Relaxed structures from a DFT study of an extra N atom in amorphous Ru72B28

They can include metastable forms, forms that only their symmetry keeps from distorting, and reference structures, such as a clean host or a free molecule. Many lattices were held, and may come from another functional. Learned potentials proposed many of the starting structures, and made any amorphous part.

A cell of the glass after its guest was taken out (30 B and 78 Ru atoms), relaxed in r2SCAN:
108
Lattice="11.254 -0.0861 0.1112 -0.0839 10.5414 -0.0226 0.1088 -0.0216 10.7288" pbc="T T T"
Ru 10.734 6.675 0.119
Ru 6.984 3.343 0.23
B 5.686 7.273 0.186
Ru 2.896 3.433 0.288
Ru 4.947 1.437 0.442
Ru 6.008 9.496 0.381
Ru 2.162 0.825 0.878
B 10.497 2.161 0.946
B 2.555 7.626 0.898
B 8.18 5.447 1.093
Ru 0.814 8.892 1.105
B 8.755 2.679 1.238
Ru 1.541 5.659 1.472
B 7.92 9.992 1.482
Ru 10.068 4.71 1.839
Ru 6.275 6.036 1.827
Ru 4.406 7.875 1.806
Ru 9.417 8.493 1.79
Ru 7.162 1.298 1.96
Ru 0.871 3.012 2.016
Ru 5.013 3.662 2.067
Ru 11.004 0.327 2.208
B 10.885 6.804 2.221
B 2.894 4.166 2.312
Ru 4.182 10.308 2.367
B 5.227 1.638 2.735
Ru 7.639 3.948 2.787
Ru 6.904 8.507 2.765
Ru 3.079 2.055 3.003
Ru 9.716 2.331 3.099
Ru 8.557 6.402 3.12
Ru 2.12 7.71 3.104
Ru 1.758 10.232 3.167
Ru 3.881 5.809 3.322
Ru 8.751 10.406 3.542
Ru 11.047 8.515 3.743
B 5.771 4.705 3.829
B 0.105 3.691 3.912
Ru 0.167 5.953 3.887
Ru 6.064 0.194 4.279
Ru 4.234 8.363 4.34
Ru 0.712 1.672 4.386
Ru 2.166 4.063 4.403
Ru 6.303 6.664 4.526
Ru 5.154 2.759 4.588
Ru 7.699 2.065 4.667
Ru 9.468 4.402 4.656
Ru 3.56 0.433 4.921
B 6.654 8.836 4.856
Ru 8.694 8.12 5.002
B 9.724 1.249 5.096
Ru 1.751 8.992 5.424
B 8.196 6.103 5.454
Ru 2.321 6.511 5.463
Ru 10.603 10.008 5.741
Ru 7.084 4.302 5.776
Ru 4.492 5.078 5.81
Ru 7.86 10.391 6.052
Ru 0.235 3.92 6.205
Ru 10.928 7.334 6.249
B 4.325 7.341 6.27
B 11.03 1.596 6.424
Ru 3.4 2.622 6.518
B 2.362 4.647 6.568
Ru 5.436 9.176 6.617
Ru 1.677 0.645 6.7
Ru 5.889 1.421 6.684
Ru 9.179 2.638 6.748
B 5.425 3.475 6.92
B 8.393 7.258 6.956
B 9.281 8.899 7.031
B 3.965 0.52 7.143
Ru 9.354 5.238 7.147
Ru 6.275 6.633 7.182
B 1.587 7.597 7.3
B 7.687 1.178 7.802
Ru 3.359 6.351 7.919
Ru 3.06 9.167 7.881
Ru 0.456 9.279 7.938
B 5.059 4.947 7.955
Ru 0.625 5.816 8.065
Ru 9.597 0.332 8.198
Ru 0.313 2.207 8.33
Ru 7.346 3.265 8.373
Ru 7.469 8.864 8.354
Ru 2.309 3.842 8.52
B 10.448 3.938 8.53
B 7.888 6.514 8.64
Ru 9.786 7.49 8.67
Ru 5.238 0.038 8.887
Ru 4.779 2.933 8.885
Ru 2.791 1.209 8.955
Ru 5.1 8.02 9.03
Ru 6.265 5.418 9.644
Ru 1.798 7.659 9.678
Ru 7.344 0.988 9.936
Ru 9.467 2.375 9.877
Ru 8.96 4.979 9.856
B 1.91 5.526 9.918
B 11.08 8.689 10.07
Ru 11.287 0.292 10.299
B 1.32 2.185 10.311
Ru 0.336 4.082 10.305
Ru 8.907 9.615 10.331
Ru 3.532 9.52 10.621
B 4.991 4.059 10.71
Ru 3.88 6.043 10.659
Ru 7.899 7.336 10.713

A cell of the glass after its guest was taken out (30 B and 78 Ru atoms), relaxed in r2SCAN:
108
Lattice="11.254 -0.0861 0.1112 -0.0839 10.5414 -0.0226 0.1088 -0.0216 10.7288" pbc="T T T"
B 5.737 7.242 0.068
Ru 7.865 7.304 0.107
Ru 6.974 3.344 0.219
Ru 10.716 6.713 0.199
Ru 2.895 3.504 0.255
Ru 6.021 9.414 0.255
Ru 4.908 1.347 0.432
Ru 2.136 0.876 0.895
B 2.573 7.694 0.916
B 10.451 2.305 1.114
B 8.072 5.194 1.065
Ru 0.82 9.022 1.155
B 8.683 2.615 1.373
Ru 1.629 5.728 1.373
B 7.893 10.068 1.373
Ru 6.114 5.882 1.677
Ru 4.468 7.838 1.75
Ru 9.451 8.64 1.762
Ru 10.08 4.766 1.899
Ru 7.097 1.29 2.033
Ru 4.971 3.551 2.047
Ru 0.899 3.113 2.112
Ru 10.981 0.491 2.198
B 2.866 4.157 2.323
B 10.787 6.792 2.28
Ru 4.086 10.234 2.402
B 5.142 1.525 2.732
Ru 8.422 6.55 2.74
Ru 6.856 8.643 2.697
Ru 7.613 3.972 2.87
Ru 3.05 2.02 3.077
Ru 2.203 7.792 3.079
Ru 1.673 10.306 3.236
Ru 9.706 2.501 3.275
Ru 3.876 5.766 3.289
Ru 8.784 10.419 3.521
Ru 11.088 8.445 3.697
B 5.675 4.63 3.826
Ru 0.461 5.934 3.827
B 0.076 3.787 3.991
Ru 6.022 0.119 4.292
Ru 6.379 6.596 4.311
Ru 4.325 8.29 4.319
Ru 0.683 1.754 4.512
Ru 2.258 3.992 4.48
Ru 5.156 2.694 4.581
Ru 9.482 4.868 4.609
Ru 7.669 1.977 4.732
Ru 3.553 0.388 4.948
Ru 8.765 8.007 4.896
B 6.671 8.719 4.878
B 9.73 1.182 5.108
Ru 2.396 6.527 5.401
Ru 1.748 8.975 5.449
B 8.019 6.173 5.599
Ru 10.579 9.902 5.678
Ru 7.099 4.256 5.757
Ru 4.514 5.066 5.817
Ru 7.831 10.243 6.01
Ru 0.298 4.516 6.18
Ru 10.993 7.096 6.27
B 4.281 7.336 6.437
B 10.91 1.342 6.53
Ru 9.426 2.827 6.549
Ru 3.409 2.592 6.581
B 2.505 4.674 6.594
Ru 5.362 9.184 6.556
Ru 1.649 0.632 6.725
Ru 5.893 1.317 6.682
B 5.389 3.309 6.761
B 8.401 7.409 6.953
B 3.915 0.466 7.137
Ru 6.352 6.708 7.069
B 9.382 8.94 7.113
Ru 9.143 5.318 7.247
B 1.531 7.534 7.322
B 5.829 4.701 7.632
B 7.418 0.736 7.939
Ru 3.127 6.363 7.944
Ru 0.387 9.24 7.931
Ru 3.004 9.169 7.926
Ru 9.543 0.458 8.102
Ru 0.273 2.274 8.277
Ru 7.493 3.106 8.289
Ru 0.393 5.859 8.408
Ru 7.406 8.936 8.367
Ru 2.247 3.838 8.485
B 10.362 3.906 8.474
B 7.836 6.632 8.654
Ru 9.708 7.539 8.757
Ru 5.249 0.011 8.881
Ru 4.868 2.972 8.881
Ru 5.043 7.954 8.945
Ru 2.838 1.225 8.96
Ru 6.36 5.364 9.502
Ru 1.757 7.649 9.788
Ru 9.097 5.009 9.912
B 1.99 5.467 9.897
Ru 7.375 0.982 10.03
Ru 9.486 2.384 9.99
B 11.079 8.733 10.123
Ru 11.313 0.344 10.223
B 1.392 2.218 10.248
Ru 8.976 9.646 10.289
Ru 0.338 4.038 10.402
Ru 3.978 6.081 10.587
Ru 3.549 9.537 10.638
B 5.01 4.171 10.718

A cell of the glass with one added N atom (30 B, 1 N and 78 Ru atoms), relaxed in r2SCAN:
109
Lattice="11.254 -0.0861 0.1112 -0.0839 10.5414 -0.0226 0.1088 -0.0216 10.7288" pbc="T T T"
B 4.96 4.247 0.1
B 5.736 7.313 0.09
Ru 7.871 7.334 0.146
Ru 6.945 3.296 0.156
Ru 10.677 6.722 0.236
Ru 2.919 3.495 0.257
Ru 6.071 9.487 0.296
Ru 4.71 1.319 0.439
B 8.299 1.2 0.487
N 9.679 1.701 0.45
Ru 2.109 0.865 0.926
B 8.064 5.054 1.042
B 2.6 7.647 0.961
Ru 0.853 9.051 1.162
B 10.296 2.54 1.439
Ru 1.639 5.724 1.364
Ru 6.091 5.748 1.531
B 7.905 10.229 1.46
Ru 9.449 8.743 1.728
Ru 4.539 7.791 1.794
Ru 10.062 4.721 1.909
Ru 5.041 3.444 2.064
Ru 0.922 3.125 2.164
Ru 7.119 1.527 2.253
B 2.898 4.129 2.321
B 10.711 6.796 2.325
Ru 11.033 0.475 2.409
Ru 4.114 10.153 2.457
Ru 8.428 6.587 2.616
Ru 6.929 8.707 2.69
B 5.132 1.411 2.771
Ru 7.629 3.97 2.954
Ru 3.089 1.977 3.072
Ru 2.249 7.759 3.095
Ru 3.937 5.705 3.243
Ru 1.723 10.264 3.291
Ru 9.754 2.597 3.478
Ru 8.758 10.461 3.59
Ru 11.129 8.44 3.659
B 5.691 4.568 3.833
Ru 0.52 5.873 3.779
B 0.126 3.766 4.13
Ru 6.404 6.566 4.208
Ru 6.052 0.064 4.328
Ru 4.356 8.268 4.372
Ru 2.334 3.948 4.482
Ru 0.791 1.742 4.609
Ru 5.193 2.635 4.638
Ru 9.489 5.05 4.572
Ru 8.761 7.978 4.824
Ru 7.694 1.924 4.853
B 6.637 8.628 4.911
Ru 3.584 0.382 4.997
B 9.866 1.179 5.133
Ru 2.39 6.481 5.408
Ru 1.772 8.928 5.456
B 7.985 6.193 5.602
Ru 7.101 4.296 5.676
Ru 10.611 9.858 5.686
Ru 4.513 5.013 5.77
Ru 7.82 10.168 6.039
Ru 0.415 4.561 6.182
Ru 11.008 7.082 6.154
B 4.089 7.601 6.512
B 11.003 1.259 6.584
Ru 3.47 2.578 6.607
Ru 9.494 2.759 6.643
B 2.543 4.651 6.604
Ru 5.365 9.285 6.582
Ru 1.732 0.557 6.837
Ru 5.948 1.399 6.802
B 5.429 3.459 6.894
B 8.359 7.38 6.921
Ru 6.245 6.729 6.976
B 9.397 8.838 7.035
B 3.922 0.473 7.2
Ru 9.119 5.306 7.24
B 1.52 7.476 7.264
B 7.962 1.435 7.397
B 5.138 5.018 7.858
Ru 2.988 9.069 7.925
Ru 3.2 6.343 7.961
Ru 0.385 9.143 7.982
Ru 9.595 0.313 8.097
Ru 7.358 3.423 8.132
Ru 0.423 2.161 8.336
B 10.665 3.986 8.345
Ru 7.377 8.914 8.307
Ru 0.356 5.959 8.41
Ru 2.265 3.854 8.493
B 7.763 6.636 8.538
Ru 9.613 7.548 8.797
Ru 5.032 10.48 8.906
Ru 4.911 3.045 8.984
Ru 5.066 7.951 8.968
Ru 2.915 1.338 9.09
Ru 7.274 1.03 9.405
Ru 9.412 2.602 9.434
Ru 6.343 5.467 9.501
Ru 1.762 7.632 9.828
Ru 9.107 5.081 9.883
B 1.939 5.468 9.902
B 10.97 8.739 10.174
Ru 8.77 9.686 10.246
Ru 11.18 0.321 10.387
B 1.314 2.21 10.374
Ru 0.319 4.074 10.376
Ru 3.952 6.092 10.586
Ru 3.551 9.473 10.728
